Task: estimate the DFT-HSE06 result for a Hg dopant on an Al site (HgAl) in w-aluminum nitride (charge +1, spin 1, about Cs symmetry, nucleus: N with 3 Al at 1.89 to 1.92 Å and 1 Hg at 2.26 Å, with the most spin, mean of 2 alike).
Answer: ¹⁴N A-tensor eigenvalue of smallest magnitude -5.61 MHz, intermediate-magnitude principal value of the ¹⁴N hyperfine tensor -6.42 MHz, largest-magnitude principal component of the nitrogen-14 hyperfine interaction 33.4 MHz and core-polarization contribution to the ¹⁴N isotropic hyperfine coupling constant -13.5 MHz

Task: estimate the DFT-HSE06 result for a P dopant on a Si site adjacent to a P dopant on a Si site (PSi–PSi) in sinoite (disilicon dinitride oxide) (charge +1, spin 1/2, about C1 symmetry, nucleus: N with 1 P at 1.66 Å and 2 Si at 1.75 to 1.76 Å, 4.69 Å from the atom with the most spin) (remark: this charge is never the stable one).
Answer: ¹⁴N A-tensor eigenvalue of smallest magnitude 2.99 MHz, intermediate-magnitude principal value of the ¹⁴N hyperfine tensor 3.04 MHz, largest-magnitude principal component of the nitrogen-14 hyperfine interaction 6.90 MHz and core-polarization contribution to the ¹⁴N isotropic hyperfine coupling constant -1.16 MHz